[r²SCAN] BaMg8Al4 (space group I4/mmm), interstitial C (remark: sensitive to the k-mesh): interstitial carbon binding energy = -1.61 eV
[r²SCAN] monoclinic NbCoO4 (space group C2/m, #12): E_f = -2.20 eV/atom